Calculated properties

1. LuNi$_{2}$Si$_{2}$ (I4/mmm), (110) top surface, current along [1-11], single crystal with fully diffuse surfaces: r2SCAN + a Boltzmann size-effect model (remark: not checked against measurements; its bulk resistivity comes from a calculation that missed its lab check) resistivity at 295 K for a film thickness of 5 nm 20.4 μΩ cm, resistivity at 295 K for a film thickness of 10 nm 17.1 μΩ cm, resistivity at 295 K for a film thickness of 20 nm 15.4 μΩ cm
2. MgAg$_{2}$In (Fm$\bar{3}$m), (001) top surface, current in that plane and perpendicular to [110], single crystal with fully diffuse surfaces: r2SCAN + a Boltzmann size-effect model (remark: not checked against measurements; its bulk resistivity comes from a calculation that missed its lab check; the lattice has imaginary phonons at 295 K in one or more functionals) resistivity at 295 K for a film thickness of 5 nm 18.0 μΩ cm, resistivity at 295 K for a film thickness of 10 nm 12.8 μΩ cm, resistivity at 295 K for a film thickness of 20 nm 9.67 μΩ cm